Computed values

Zn4Rh2La (I4/mmm) by r2SCAN+SOC → formation energy from the elements -0.42 eV per atom
TiHgCu2SSe3 (Cm) by LDA (remark: doubtful: it includes the strain energy of another functional's geometry) → formation energy from the elements -0.50 eV per atom
CsVN2 (Fd-3m) by rev-vdW-DF2 → formation energy from the elements -0.92 eV per atom
Y3Ge2 (R-3m) by r2SCAN+D3(BJ) → formation energy from the elements -0.63 eV per atom
WZrTi2N4 (Pmm2) by SevenNet-l3i5 (machine-learned potential) → formation energy from the elements -1.24 eV per atom
BiSbSeTe2 (R-3m) by r2SCAN+rVV10 → formation energy from the elements -0.27 eV per atom
NiReB2 (Amm2) by GGA-PBEsol → formation energy from the elements -0.25 eV per atom
Sc2PtPd (P4/mmm) by PET-OMat-S (machine-learned potential) → formation energy from the elements -1.06 eV per atom